Computed values

Formula, Space group, Theory, Remark, Electron effective mass [m₀]
perfluoropentacene, "C2/m, monoclinic", PBEsol+D3(BJ), doubtful, 1.49